First-principles data

We ran GAM on Ba2Ca2SiGeTe8 (space group #6) and found that its volume is 38.4 Å³ per atom.